DFT results

NiSi₂ (210) surface (Fm3̄m, cubic), outer planes as cut: Si2/Ni/Si2/Ni at depths of 0.0/0.6/1.2/1.8 Å / optB88-vdW//rev-vdW-DF2 (remark: not checked against measurements) / work function: 4.94 eV; vs expt.: NiSi2 (Fm-3m): work function = 5.03 eV
wurtzite AlN co-doped with B (12.5% of cation sites) and Y (12.5% of cation sites), fully relaxed, one Al₃₆B₆Y₆N₄₈ SQS, lowest unconstrained polarization switching pathway found for 48 f.u. / r²SCAN+rVV10 (remark: not checked against measurements) / switching barrier: 47.5 meV per formula unit
low-density a-InGaZnO₄ (ρ = 5.24 g/cm³), Ga atom (bonded to 4 O at 1.82 to 1.87 Å) (the lower in coupling of 2 such), melt-quench model no. 8, without defects / r²SCAN with semicore states (remark: such values missed their lab check; a learned potential made the glass) / quadrupole coupling C_Q of ⁷¹Ga: -15.1 MHz
adsorbed Mo(C₆H₆)₂ on Si-terminated tetragonal MoSi₂(112) / rev-vdW-DF2 (remark: this method missed its lab check) / adsorption energy (negative if bound): -1.07 eV / formation energy (against Mo(s), CH4(g) and H2(g)): 13.15 eV
bare Pt(111), one impact of a neutral 14.3 eV Xe atom, incident at 45° from the normal, on a line that passes 1.69 Å from Pt at the top and 0.41 Å from Pt at the top, slab at 0 K, depths below the host's highest atom, negative above it / r²SCAN molecular dynamics (remark: one trajectory, not a mean) / kinetic energy of the projectile (at 1.3 fs): 14.37 eV / kinetic energy of the projectile (at 16.5 fs): 14.40 eV / kinetic energy of the projectile (at 30.6 fs): 14.41 eV / kinetic energy of the projectile (at 44.8 fs): 14.31 eV / kinetic energy of the projectile (at 59 fs): 13.61 eV / kinetic energy of the projectile (at 74.2 fs): 10.45 eV
junction of 7 hcp Ru(0001) monolayers sandwiched between bcc Mo(110) electrodes, bottom-to-top order, 14:15:14 commensurate interface supercell (surface cells per layer), max. strain 1.8%, layer-to-layer twist of close-packed rows 11°, then 11° / r2SCAN (remark: an idealized interface) / interlayer spacing (between the Ru and the upper Mo): 2.27 Å / shortest Ru-Mo distance (between the Ru and the upper Mo): 2.44 Å
amorphous ternary oxide containing indium and zinc in a mole ratio of 1 to 1, O atom (bonded to 3 In and 1 Zn; 3.87 Å from the defect) at interstitial H (charge -1; as a hydroxyl; nearest metals Zn at 2.4 Å, Zn at 2.5 Å, In at 2.5 Å, In at 2.6 Å and In at 2.7 Å) / r2SCAN (remark: such values missed their lab check; a learned potential made the glass; it may ionize in a larger cell; metals trap two of the electrons, and in HSE06 such forms are almost never as stable as charge +1; includes a lasting rearrangement of the glass) / quadrupole coupling C_Q of ¹⁷O: 3.01 MHz / field-gradient asymmetry η: 0.42
reaction Si3H8* + F* → SiH3SiH2SiH2* + HF* on CsCl-type RuSi(110) / non-spin-polarized r²SCAN+rVV10//rev-vdW-DF2 (remark: the same calculation in rev-vdW-DF2 missed its lab check; these minima needn't be the lowest) / forward barrier from the local minimum just before the transition state: 1.655 eV / reverse barrier from the local minimum just after the transition state: 0.401 eV